First-principles data

A two-dimensional crystal of TiSn4S5Se5 [Cm, No. 8] (1 monolayer) was studied in r2SCAN+D3(BJ) (remark: doubtful), where its electron affinity equals 5.70 eV.

A Co substitutional on Rh (Co_Rh) in Sr-Rh-Au-Ga compound SrRhAuGa2 [Cmme, No. 67] (site fraction 1/6) was studied in HSEsol, where its density of states within about 0.4 eV of the Fermi level equals 0.314 states/eV per atom.

Within HISS, a (110)-oriented surface of Pt-Au compound Pt5Au [P4/mmm, No. 123] (7.9 Å thick) (remark: doubtful: it includes the strain energy of another functional's geometry) is found to have a surface energy of 1.87 J/m².

The (110) surface of Ca2Zn3Ge [Pmc21] (7.6 Å film) was studied in PET-OMat-S (machine-learned potential), where its surface energy equals 0.90 J/m².